First-principles data

We ran r2SCAN on a (001)-oriented Ti2MoGe6 surface (space group C222) (13.4 Å film) and found that its WF is 3.98 eV.

We ran HSE06 on a (10-10)-oriented Ni3Cu2Ga surface (space group P-3m1) (10.3 Å film) and found that its WF is 4.62 eV.

We ran r²SCAN-L on a (10-10)-oriented Ag5Al surface (space group P-62m) (8.6 Å film) and found that its WF is 4.19 eV.

We ran HSE06 on the (100) surface of Ti2NbVO8 (space group Imm2) (9.8 Å film) and found that its WF is 4.84 eV.

When a (010)-oriented NbW4Mo surface (space group Amm2) (4.7 Å film) is calculated with PBEsol, the WF is 4.13 eV.

We ran r²SCAN+SOC on a (100)-oriented CaLa2Ru surface (space group C2/m) (12.6 Å film) and found that its WF is 2.70 eV.

When a (110)-oriented Mg2NiAg surface (space group P4/mmm) (6.5 Å film) is calculated with r2SCAN, the WF is 3.96 eV.

We ran BEEF-vdW on a (110)-oriented Ca2Cr3O8 surface (space group C2/m) (15.3 Å film) and found that its WF is 4.57 eV.